Calculated properties

| crystal | symmetry | system | theory | remark | result |
|---|---|---|---|---|---|
| tetragonal cesium silver iodide Cs2AgI | #123 | - | HSE06 hybrid DFT | - | mean atomic volume 50 Å³/atom |
| cubic calcium gallium oxide Ca3GaO | #221 | +0.8% biaxial strain in the (001) plane | r2SCAN meta-GGA | doubtful: the k-mesh, or the interpolation on it, may be too coarse | ρ 3.115 g/cm3; mean NN distance 2.586 angstrom; minimum first-shell coordination distance d_min of Ga 3.378 angstrom; ε⊥ (normal to the (001) plane) -0.691 % |
| tetragonal RbCsBr2F2 | #107 | - | B3LYP+SOC | - | B0 15 GPa |
| HfTiMoNi | P4mm | - | GGA-PBEsol | - | electrical resistivity at 300 K 26 uOhm cm |
| Hg3ZnSe4 | R3m | +2% biaxial strain in the (11-20) plane, other dimensions held | GGA-PBEsol | without LO-TO splitting | ω_max(Γ) 200 cm⁻¹ |
| MgO | Pm-3m | - | rigid-ion Morse (force field) | - | total energy with respect to the NaCl-type structure 513.4 meV per atom |
| tetragonal Zn-Ag-Ga compound Zn2AgGa | #123 | - | DFT-LDA | - | electronic density of states near the Fermi level (within about 0.2 eV) 0.309 states/eV per atom |
| tetragonal V-Co-Zn compound VCo3Zn2 | #123 | - | MS2 | doubtful: it includes the strain energy of another functional's geometry | E_f -0.1 eV/atom |